First-principles data

| Compound | System | Method | Remark | Result |
|---|---|---|---|---|
| Si(111), with one H on each top Si atom | reaction Si-H* + MoO2Cl2 → Si-MoO2Cl* + HCl (ligand exchange on a hydrogen-ended surface), 1.15 nm² cell | transition-state theory on rev-vdW-DF2//r²SCAN+rVV10 | not checked against measurements | log10 r (r in s⁻¹ per free site), from the gas phase at 1 Torr and 100 °C -14.4; log10 r (r in s⁻¹ per free site), from the gas phase at 1 Torr and 200 °C -11.1; log10 r (r in s⁻¹ per free site), from the gas phase at 1 Torr and 300 °C -8.9; log10 r (r in s⁻¹ per free site), from the gas phase at 1 Torr and 400 °C -7.4; log10 of the rate coefficient in s⁻¹ for crossing the barrier out of the adsorbed state at 100 °C -6.0; log10 of the rate coefficient in s⁻¹ for crossing the barrier out of the adsorbed state at 200 °C -2.1 |
| amorphous SiO2 with 1.4 free OH per nm² | etch step (*O)3Si(OH) + HF(g) → (*O)3SiF + H2O(g) (HF replacing OH), at the Si that starts bonded to O at 1.62, O at 1.64, O at 1.64 and O at 1.66 Å, whose 1.62 Å bond breaks, 1.45 nm² cell | transition-state theory on HSE06-D3(BJ)//r²SCAN+rVV10 | r2SCAN+rVV10 missed its lab check on barriers; one patch of a glass that a learned potential made; one site of one small amorphous model; other bonds change too; the surface is metastable, as it has a lower form | log₁₀ of the barrier-crossing rate (s⁻¹ per free site) from the gas phase at 25 °C and 1 Torr -9.6; log₁₀ of the barrier-crossing rate (s⁻¹ per free site) from the gas phase at 250 °C and 1 Torr -4.6; log₁₀ of the barrier-crossing rate (s⁻¹ per free site) from the gas phase at 600 °C and 1 Torr -1.9; common logarithm of the rate coefficient in s⁻¹ for crossing the barrier from the adsorbed state at 25 °C -5.1; common logarithm of the rate coefficient in s⁻¹ for crossing the barrier from the adsorbed state at 250 °C 2.1; common logarithm of the rate coefficient in s⁻¹ for crossing the barrier from the adsorbed state at 600 °C 5.9 |